Computed values

Q: What does GGA-PBEsol give for a (100) slab of AgBiSCl2 (space group Cmcm, #63) (6.0 Å thick film)?
A: The electron affinity χ is 4.32 eV.

Task: estimate the DFT-LDA result for a (010) slab of GeSi2N4 (space group P2_1/m, #11) (5.9 Å thick film).
Answer: electron affinity χ 4.84 eV